## Ta2NbRe2 in I4/mmm, spin-orbit: if heavy
the Boltzmann equation for a metal (r²SCAN, scaled by Ziman's formula, with PBEsol's spin-orbit correction) results
Ziman resistivity ρ_e-ph at T = 77 K (r²SCAN plus SOC correction, if any): 0.62 micro-ohm cm

## Lu2SnC in No. 166, spin-orbit: if heavy
the Boltzmann equation for a metal (r²SCAN, scaled by Ziman's formula, with PBEsol's spin-orbit correction) results
Ziman resistivity ρ_e-ph at T = 77 K (r²SCAN plus SOC correction, if any): 17.31 micro-ohm cm

## Lu3Ge2Si2 in No. 71, spin-orbit: if heavy
the Boltzmann equation for a metal (r²SCAN, scaled by Ziman's formula, with PBEsol's spin-orbit correction) results
Ziman resistivity ρ_e-ph at T = 77 K (r²SCAN plus SOC correction, if any): 5.36 micro-ohm cm

## SrPt2AuO6 in No. 65, spin-orbit: if heavy
the Boltzmann equation for a metal (r²SCAN, scaled by Ziman's formula, with PBEsol's spin-orbit correction) results
Ziman resistivity ρ_e-ph at T = 77 K (r²SCAN plus SOC correction, if any): 15.15 micro-ohm cm